Simulation summary

| formula | system | method | remark | spin-up minus spin-down s-electron count in the atomic PAW sphere [electrons] | p spin population ρp inside the atom's PAW sphere [electrons] |
|---|---|---|---|---|---|
| low-density amorphous InGaZnO4 (5.24 g/cm³) | O atom (neighbours Ga at 1.89 Å (which has 4 O), Zn at 2.05 Å (4 O), In at 2.15 Å (5 O), In at 2.33 Å (4 O); 3.13 Å from the defect) at an O vacancy (charge +1; the missing O was bonded to 2 In and 2 Zn; nearest metals In at 1.8 Å, In at 2.1 Å, Zn at 2.2 Å, Zn at 2.3 Å and Ga at 3.4 Å) | LAK on r²SCAN geometries | a learned potential made the glass; this form is never the stable one in HSE06 | 0.004 | 0.050 |